NiInSn [#216] by r2SCAN -> nearest neighbours (Ni–In) 2.67 Å, nearest neighbours (Ni–Sn) 2.67 Å
YMgPt2Si2 [P-3m1] by r2SCAN -> nearest neighbours (Pt–Si) 2.43 Å, nearest neighbours (Mg–Pt) 2.81 Å, nearest neighbours (Y–Si) 3.14 Å
LaCdSnH [#129] by r2SCAN -> nearest neighbours (La–H) 2.53 Å, nearest neighbours (Cd–Sn) 2.94 Å
Cs2USeBr5 [#107] by r²SCAN+U -> nearest neighbours (U–Se) 2.55 Å, nearest neighbours (U–Br) 2.76 Å, nearest neighbours (Cs–Br) 3.93 Å
La2Mn3FeGe4 [P-4m2] by r2SCAN -> nearest neighbours (Fe–Ge) 2.49 Å, nearest neighbours (Mn–Ge) 2.49 Å, nearest neighbours (La–Ge) 3.27 Å
AuScS2 [#160] by r2SCAN -> nearest neighbours (Au–S) 2.33 Å, nearest neighbours (Sc–S) 2.55 Å
FeNi [Fd-3m] by r2SCAN -> nearest neighbours (Fe–Ni) 2.44 Å
Sr3Pd3Ga [#12] by r2SCAN -> nearest neighbours (Pd–Ga) 2.54 Å, nearest neighbours (Pd–Pd) 2.76 Å, nearest neighbours (Sr–Pd) 3.11 Å
ScPuO3 [#62] by r²SCAN+U -> nearest neighbours (Sc–O) 2.09 Å, nearest neighbours (Pu–O) 2.33 Å
ErPdGa2 [#63] by r2SCAN -> nearest neighbours (Ga–Ga) 2.57 Å, nearest neighbours (Pd–Ga) 2.63 Å, nearest neighbours (Er–Pd) 2.89 Å
Sr4AuSb2 [#166] by r²SCAN+rVV10 -> nearest neighbours (Sr–Au) 3.32 Å, nearest neighbours (Sr–Sb) 3.32 Å
NaPuMo2O8 [#82] by r2SCAN -> nearest neighbours (Mo–O) 1.78 Å, nearest neighbours (Pu–O) 2.43 Å, nearest neighbours (Na–O) 2.49 Å